Simulation summary

When YSc2O4 (Pmc21) (no spin) is calculated with r2SCAN meta-GGA, the volume is 12 Å³ per atom.